Computed values

monoclinic Ga2O3, gallium-site gold, charge -1, spin 1/2, on the Ga site with 6 O at a mean 2.00 Å, about C1 symmetry, nucleus: Ga with 6 O at 1.94 to 2.10 Å, 3.16 Å from the atom with the most spin by PBEsol on HSE06 geometries (remark: the isotropic part lacks core polarization) => gallium-69 contact hyperfine constant -19.8 MHz, b(⁶⁹Ga) (axial hf term, A∥ = a + 2b) -0.42 MHz
GaN, gallium-site boron paired with gallium-site scandium, charge +1, spin 1/2, about Cs symmetry, nucleus: Ga with 4 N at 1.92 to 1.94 Å, 1.94 Å from the atom with the most spin, mean of 2 alike by PBEsol on HSE06 geometries (remark: the isotropic part lacks core polarization) => gallium-69 contact hyperfine constant -82.7 MHz, b(⁶⁹Ga) (axial hf term, A∥ = a + 2b) -1.93 MHz